Calculated properties

Formula & Symmetry & System & Method & Remark & Result \\
\hline
GaAg$_{2}$BTe$_{4}$ & I-4, No. 82 & - & r2SCAN & - & hole effective mass (harmonic mean over directions) 0.232 mₑ; shear modulus (VRH average) 20.55 GPa; VRH Young's modulus 54.61 GPa; single-crystal elastic constant C11 75.25 GPa; single-crystal elastic constant C12 41.04 GPa; single-crystal elastic constant C13 44.87 GPa \\
Cs4OBrI & I4mm & - & PBEsol & - & mean atomic volume 43.4 A^3/atom \\
InAgTiMg & P4mm, No. 99 & - & HSE06 & - & mean atomic volume 19.1 A^3/atom \\
Ti$_{2}$Hf$_{2}$CN$_{3}$ & P3m1, No. 156 & - & r2SCAN & - & formation enthalpy -1.55 eV per atom \\
BiNaK$_{2}$ & P6$_{3}$/mmc, No. 194 & -3% biaxial (0001) strain at constant perpendicular cell length & MACE-MPA-0 (machine-learned potential) & - & strain energy per atom 9.308 meV atom⁻¹; average in-plane stress (σ$_{xx}$ + σ$_{yy}$)/2 (tensile > 0) -1.266 GPa \\
ordered Sc$_{0.75}$Ga$_{0.25}$N & Cmmm, No. 65 & under biaxial strain of -1.5% in the (010) plane & r2SCAN & without LO-TO splitting & highest Γ-point phonon frequency 701 cm⁻¹ \\
ordered Sn$_{0.125}$Ge$_{0.875}$AsSe & P2, No. 3 & - & PET-OMat-S+D3(BJ) (machine-learned potential) & - & shear modulus (VRH average) 15.57 GPa; VRH Young's modulus 39.00 GPa; highest Γ-point phonon frequency of the simulation cell 309.7 cm⁻¹; mixing energy relative to GeAsSe and SnAsSe in the Pnna structure 3.538 meV atom⁻¹; ν (Hill average) 0.252 \\
GaAuLaMg & F-43m, No. 216 & - & PBEsol & - & formation enthalpy -0.60 eV per atom \\
In$_{2}$Cu & I4/mcm, No. 140 & same cell size and shape as AuIn$_{2}$ & optB86b-vdW & - & density of electronic states g(E) within roughly 0.2 eV on either side of the Fermi level 0.410 states/eV per atom \\
Ni$_{4}$AlCa & F-43m, No. 216 & - & PET-OMat-S (machine-learned potential) & - & mean atomic volume 13.7 A^3/atom \\
Ga$_{5}$InP$_{3}$Sb$_{3}$ & P3m1, No. 156 & under biaxial strain of -3% in the (11-20) plane & r2SCAN & - & frequency of the lowest Γ-point optical mode (negative values denote imaginary frequencies) 24.89 cm⁻¹ \\
ordered Sc$_{0.25}$Ga$_{0.25}$Al$_{0.5}$N & Pmm2, No. 25 & - & PBEsol & - & effective mass of electrons 0.51 mₑ \\
PtBa$_{3}$N & Pm-3m, No. 221 & - & PET-OMAD-S (machine-learned potential) & - & mean atomic volume 30.1 A^3/atom \\
ordered MoGe$_{0.5}$Si$_{1.5}$ & Amm2, No. 38 & - & r2SCAN+SOC & - & density of electronic states g(E) within roughly 0.2 eV on either side of the Fermi level 0.074 states/eV per atom \\
ScAg$_{3}$Cl$_{6}$ & R-3, No. 148 & - & LDA & - & shear modulus (VRH average) 11.32 GPa; VRH Young's modulus 31.56 GPa; single-crystal elastic constant C11 67.94 GPa; single-crystal elastic constant C12 45.03 GPa; single-crystal elastic constant C13 41.42 GPa; single-crystal elastic constant C33 58.87 GPa \\
ordered Cd$_{0.25}$Hg$_{0.5}$Zn$_{0.25}$Te$_{0.75}$S$_{0.25}$ & Pm, No. 6 & - & Stillinger-Weber (force field) & - & shear modulus (VRH average) 16.82 GPa; VRH Young's modulus 45.37 GPa; highest Γ-point phonon frequency of the simulation cell 382.9 cm⁻¹; mixing energy relative to CdHg$_{2}$ZnTe$_{4}$ and CdHg$_{2}$ZnS$_{4}$ in the Amm2 structure 25.63 meV atom⁻¹; ν (Hill average) 0.348; polycrystalline P-wave velocity 3.235 km/s \\